Simulation summary

AlF₃, Al knock-on, α-AlF₃, CN = 6 (F), 176 atoms, 0 K, knock-on along the Miller–Bravais direction [-0.73 1 -0.27 0.68], 43° from the closest bond, miss distance 0.8 Å to the F atom 3.6 Å in front, one MD run with 29.7 eV PKA energy; HSE06 on r2SCAN geometries (remark: not checked against measurements); potential energy over the perfect crystal's (at the trajectory's highest frame) 21.40 eV
InGaAs2, recoiling Ga atom, CuAu-ordered zinc blende structure, bonded to 4 As, 144-atom cell at 0 K, kicked about 3° off [001], 55° from pointing at a bonded neighbour, on a line that passes 1.9 Å from the As atom 4.6 Å ahead, one trajectory after a recoil of 14.3 eV; r2SCAN molecular dynamics; potential energy over the perfect crystal's (at 58.21 fs) 5.58 eV; potential energy over the perfect crystal's (at 88.92 fs) 9.50 eV; potential energy over the perfect crystal's (at 128.84 fs) 9.53 eV; potential energy over the perfect crystal's (at 198.32 fs) 10.98 eV; potential energy over the perfect crystal's (at 295.82 fs) 9.18 eV; potential energy over the perfect crystal's (at 434.85 fs) 9.10 eV
MoS₂, Mo knock-on, 2H polytype, bonded to 6 S, 150-atom supercell at 0 K, r2SCAN+rVV10 lattice, recoil along [-1 0.73 0.27 -0.02], 55° off a bond direction, passing 0.8 Å from the Mo atom 3.1 Å ahead, single trajectory at 42.8 eV recoil; r2SCAN molecular dynamics; potential energy over the perfect crystal's (at 763.85 fs) 20.27 eV; potential energy over the perfect crystal's (at 1147.28 fs) 16.79 eV
Si₂N₂O, Si knock-on, sinoite structure, c < b < a, PKA bonded to 3 N and 1 O, 200-atom cell, 0 K, recoil along [-1 0.3 -0.33], 23° from the nearest bond direction, impact parameter 0.6 Å to the O atom 1.5 Å ahead, single trajectory at E_PKA = 32.6 eV; RPBE on r2SCAN geometries (remark: not checked against measurements); potential energy over the perfect crystal's (at the trajectory's highest frame) 24.49 eV
ZnGaInO₄, O knock-on, layered, Ga/Zn-ordered structure, axes b < a < c, bonded to 2 Ga and 2 Zn, 182-atom cell at 0 K, kicked about 3° off [-100], 58° from pointing at a bonded neighbour, on a line that passes 0.5 Å from the Ga atom 3.9 Å ahead, one trajectory after a recoil of 24.8 eV; RPBE on r2SCAN geometries (remark: not checked against measurements; may be off, as a trajectory didn't conserve energy well); potential energy over the perfect crystal's (at the trajectory's highest frame) 18.17 eV
Sb₂Te₃, Te knock-on, tetradymite-type host, struck atom bonded to 6 Sb, 140-atom supercell, 0 K, lattice from r2SCAN+rVV10, kick about 3° from [10-10], 36° from a neighbour bond, straight-line path 1.9 Å from the Sb atom 2.6 Å ahead, one MD trajectory after a 10.9 eV recoil; HSE06 on r2SCAN geometries (remark: not checked against measurements); potential energy over the perfect crystal's (at the trajectory's highest frame) 8.01 eV
GaP (space group F-43m), recoiling P atom, bonded to 4 Ga, 144-atom cell at 0 K, kicked about 3° off [100], 52° from pointing at a bonded neighbour, on a line that passes 1.8 Å from the Ga atom 4.2 Å ahead, one trajectory after a recoil of 13.1 eV; r2SCAN molecular dynamics; potential energy over the perfect crystal's (at 40.29 fs) 8.84 eV; potential energy over the perfect crystal's (at 57.7 fs) 10.84 eV; potential energy over the perfect crystal's (at 89.01 fs) 10.80 eV; potential energy over the perfect crystal's (at 130.75 fs) 10.88 eV; potential energy over the perfect crystal's (at 193.36 fs) 10.49 eV; potential energy over the perfect crystal's (at 292.49 fs) 9.90 eV
BN, N knock-on, hexagonal BN structure, atom with 3 B neighbours, 192 atoms at 0 K, lattice from r2SCAN+rVV10, recoil direction [-0.1 -0.52 0.62 1] (77° from a bond), passing 1.2 Å from the B atom 3.0 Å along the path, one run with a 24.8 eV recoil; PBEsol on r2SCAN geometries (remark: not checked against measurements); potential energy over the perfect crystal's (at the trajectory's highest frame) 18.55 eV
AlSb (space group F-43m), Al knock-on, 144-atom simulation box at 0 K, individual trajectory at recoil energy 15.7 eV, 4 bonded Sb neighbours, impulse along [1 1 0.17] at 28° to the direction towards one of them, Al atom 4.3 Å forward along the recoil axis and 0.5 Å off it; r2SCAN molecular dynamics; potential energy over the perfect crystal's (at 3.19 fs) 0.53 eV; potential energy over the perfect crystal's (at 5.37 fs) 1.63 eV; potential energy over the perfect crystal's (at 7.65 fs) 3.50 eV; potential energy over the perfect crystal's (at 11.5 fs) 7.14 eV; potential energy over the perfect crystal's (at 16.16 fs) 7.19 eV; potential energy over the perfect crystal's (at 24.92 fs) 3.03 eV
Al2O3, recoiling Al atom, corundum structure, bonded to 6 O, 190-atom cell at 0 K, kicked about 3° off [000-1], 61° from pointing at a bonded neighbour, on a line that passes 0.2 Å from the Al atom 3.8 Å ahead, one trajectory after a recoil of 15.7 eV; r2SCAN molecular dynamics; potential energy over the perfect crystal's (at 37.72 fs) 9.23 eV; potential energy over the perfect crystal's (at 53.31 fs) 8.91 eV; potential energy over the perfect crystal's (at 82.44 fs) 8.48 eV; potential energy over the perfect crystal's (at 119.94 fs) 7.57 eV; potential energy over the perfect crystal's (at 182.82 fs) 7.90 eV; potential energy over the perfect crystal's (at 272.82 fs) 6.79 eV
GaSb (space group F-43m), Ga knock-on, primary knock-on atom with 4 bonds to Sb, given 15.7 eV of kinetic energy along [-1 -0.72 0.65], 11° from head-on with a bonded neighbor, aimed 0.5 Å wide of the Sb atom 2.6 Å ahead, one 144-atom simulation at 0 K; r2SCAN molecular dynamics (remark: the pseudopotentials are a few % off in the closest collision); potential energy over the perfect crystal's (at 57.52 fs) 5.70 eV; potential energy over the perfect crystal's (at 88.48 fs) 7.60 eV; potential energy over the perfect crystal's (at 134.47 fs) 10.58 eV; potential energy over the perfect crystal's (at 194.47 fs) 12.14 eV; potential energy over the perfect crystal's (at 292.17 fs) 11.84 eV; potential energy over the perfect crystal's (at 435.47 fs) 9.29 eV
GaN (space group P6₃mc), Ga knock-on, wurtzite, coordinated by 4 N, 192-atom supercell at 0 K, recoil direction about 3° from [0001] and 3° from the direction to a bonded neighbor, impact parameter 0.1 Å with the N atom 1.9 Å ahead, single trajectory at a recoil energy of 42.8 eV; r2SCAN molecular dynamics; potential energy over the perfect crystal's (at 58.2 fs) 27.51 eV; potential energy over the perfect crystal's (at 86.02 fs) 31.00 eV; potential energy over the perfect crystal's (at 129.56 fs) 29.47 eV; potential energy over the perfect crystal's (at 195.35 fs) 20.94 eV; potential energy over the perfect crystal's (at 290.55 fs) 22.28 eV; potential energy over the perfect crystal's (at 434.49 fs) 17.86 eV
AlAs (space group F-43m), recoiling As atom, bonded to 4 Al, 144-atom cell at 0 K, kicked along [0.17 -1 0.01], 48° from pointing at a bonded neighbour, on a line that passes 1.6 Å from the Al atom 4.4 Å ahead, one trajectory after a recoil of 17.2 eV; PBEsol on r2SCAN geometries (remark: not checked against measurements); potential energy over the perfect crystal's (at the trajectory's highest frame) 11.40 eV
HfO₂, O knock-on, m-phase (baddeleyite, a < b < c, β = 99°), PKA coordinated by 3 Hf, 192 atoms, T = 0 K, recoil along [-0.48 0.21 1] at 46° to a bonded-neighbour direction, passing 1.1 Å from the O atom 2.5 Å downrange, one trajectory, E_PKA = 88.7 eV; PBEsol on r2SCAN geometries (remark: not checked against measurements; the pseudopotentials are a few % off in the closest collision); potential energy over the perfect crystal's (at the trajectory's highest frame) 60.48 eV